Task: estimate the DFT-r2SCAN result for Zn6Te5Se (Cm).
Answer: formation energy -0.59 eV/atom